DFT results

ordered MgGeP1.5As0.5 (C2, No. 5) by SevenNet-l3i5+D3(BJ) (machine-learned potential) → ΘD (elastic) 311.6 K
ordered In0.8Ga0.2N (Imm2, No. 44) by GFN1-xTB (tight binding) → ΘD (elastic) 310.3 K
Pb3MoO6 (R-3) by HSE12s → ΘD (elastic) 158.2 K
Zn6S3Se2Te (P31m) by PBEsol → ΘD (elastic) 291.7 K